Computed values

Crystal	Symmetry	System	Theory	Result
Pt4PdFe7	P-1	-	PBEsol+DMFT	maximum long-time d-shell magnetic moment in the paramagnetic phase 2.428 μ_B; largest instantaneous d-shell moment m$_{inst}$ 2.721 μ_B
trigonal Ni$_{2}$CoCuIn$_{2}$	No. 156	+1.5% biaxial strain in the (0001) plane	PBEsol+DMFT	maximum long-time d-shell magnetic moment in the paramagnetic phase 0.555 μ_B; largest instantaneous d-shell moment m$_{inst}$ 1.463 μ_B; quasiparticle mass renormalization 1.710
monoclinic MnFe$_{4}$Pt$_{2}$Ni	No. 10	Pmmm order	PBEsol+DMFT	maximum long-time d-shell magnetic moment in the paramagnetic phase 3.517 μ_B; largest instantaneous d-shell moment m$_{inst}$ 3.694 μ_B
hexagonal TaCoAl	No. 189	-	PBEsol+DMFT	maximum long-time d-shell magnetic moment in the paramagnetic phase 0.233 μ_B; largest instantaneous d-shell moment m$_{inst}$ 1.457 μ_B; quasiparticle mass renormalization 1.268